DFT results

When ordered Mg0.5Zn0.5SnAs2 (211) (I-4, No. 82) is calculated with r2SCAN+rVV10, the γ_surf is 0.81 J/m^2.

We ran HSE on mcbirneyite (copper(II) orthovanadate) (remark: without scattering by spins) and found that its lattice thermal conductivity κa at room temperature (Boltzmann transport, HSE06 hybrid functional) is 8.17 W/m-K, its κph,b (300 K, HSE06 BTE) is 3.59 W/m-K, its κL along c at room temperature (HSE06, phonon BTE) is 6.71 W/m-K, its directionally averaged lattice thermal conductivity κL of the isotopically pure crystal at room temperature from the HSE06 phonon BTE is 6.60 W/m-K and its lattice thermal conductivity (LTC) along the highest-LTC direction, HSE06-BTE, 300 K is 11.06 W/m-K.